DFT results

1. Si, hydrogen interstitial adjacent to zinc at a substitutional site, charge 0, spin 1/2, about C1 symmetry, nucleus: Si with 4 Si at 2.36 to 2.37 Å, 3.76 Å from the atom with the most spin: DD-PBE0 on HSE06 geometries (remark: probably depends on the cell's size; the isotropic part lacks core polarization) isotropic HFCC of ²⁹Si -7.68 MHz, ²⁹Si anisotropic HFCC A_aniso (A∥ = A_iso + 2A_aniso) -4.03 MHz